{"formula": "Zn3STe2", "sg": "P3m1, No. 156", "case": "+1% uniaxial strain along [1-100]", "xc": "Stillinger-Weber (force field)", "volume [Å3/atom]": 25.6}
{"formula": "Gd6CoTe2", "sg": "P-62m, No. 189", "xc": "MACE-MPA-0 (machine-learned potential)", "wavenumber of the lowest-lying optical phonon at the Brillouin zone centre (negative if imaginary) [cm-1]": 52.06}